{"formula": "the gas-phase reaction Nb(NtBu)Me3 → Nb(NtBu)Me2 + Me", "xc": "a collision-limit estimate on PBE0-D3(BJ)", "remark": "not checked against measurements", "common logarithm of an upper bound on the high-pressure-limit rate constant in s⁻¹ at 200 °C": -14.4, "common logarithm of an upper bound on the high-pressure-limit rate constant in s⁻¹ at 300 °C": -8.6, "common logarithm of an upper bound on the high-pressure-limit rate constant in s⁻¹ at 400 °C": -4.6}